Calculated properties

With rev-vdW-DF2, we obtain for scission of surface-bound Si(CH3)3(OH) into surface-bound Si(CH3)2(OH) and CH3 on Mo(110) (remark: this method missed its lab check; the saddle is mainly another motion than the bond's breaking) an E_TS − E_IS, with the adsorbed reactant as initial state of 0.66 eV and an E_TS − E(gas-phase reactant) of -0.35 eV.
Calculations on the reaction Ru(EtCp)(dmpd)* → Ru(CH3C(CH)CHC(CH2)CH3)(EtCp)* + H* on Ru(0001) precovered with 10.1 H per nm² (1.59 nm² cell, dmpd: 2,4-dimethylpentadienyl) with RPBE//rev-vdW-DF2 (remark: the search may have missed a lower arrangement of the layer; the reactant is unbound in this method, so this means little) yield an E_TS − E_IS, with the adsorbed reactant as initial state of 1.68 eV.
Calculations on Cl loss from cyclo[CH(SiCl3)CHCHCHCH]* to the surface, giving cyclo[CH(SiCl2)CHCHCHCH]* + Cl*, on Ni/Si-terminated NiSi(111) with optB88-vdW//rev-vdW-DF2 (remark: the same calculation in rev-vdW-DF2 missed its lab check) yield an E_TS − E_IS, with the adsorbed reactant as initial state of 1.11 eV and an E_TS − E(gas-phase reactant) of -0.79 eV.
Calculations on the reaction Ti(CH3NCH2)(N(CH3)2)2(Cp)* → Ti(N(CH3)2)2(Cp)* + CH3NCH2* on Si-terminated C54-TiSi2(111) with rev-vdW-DF2 (remark: this method missed its lab check) yield an E_TS − E_IS, with the adsorbed reactant as initial state of 1.54 eV.
Calculations on the reaction Rh(acac)(CO)2* → Rh(CH3C(O)CHC(CH2)O)(CO)2* + H* on Rh(111) precovered with 5.1 O per nm² (1.57 nm² cell, acac: acetylacetonate) with RPBE//rev-vdW-DF2 (remark: the reactant is unbound in this method, so this means little) yield an E_TS − E_IS, with the adsorbed reactant as initial state of 0.72 eV.
Calculations on the dissociation of adsorbed Mo(PF3)5 into adsorbed Mo(PF3)4 and PF3 on the Si-terminated (112) surface of tetragonal MoSi2 with RPBE//rev-vdW-DF2 yield an E_TS − E_IS, with the adsorbed reactant as initial state of 1.07 eV.
With r2SCAN+rVV10//rev-vdW-DF2, we obtain for AlH3(N(CH3)3)* → AlH2(N(CH3)3)* + H* on Ir(111) (remark: the same calculation in rev-vdW-DF2 missed its lab check; it probably has a faster way to split) an E_TS − E_IS, with the adsorbed reactant as initial state of 0.14 eV and an E_TS − E(gas-phase reactant) of -5.14 eV.
With RPBE//rev-vdW-DF2, we obtain for OH* + * → H* + O* on Al/Ni-terminated NiAl(110), with * a surface site an E_TS − E_IS, with the adsorbed reactant as initial state of 0.94 eV.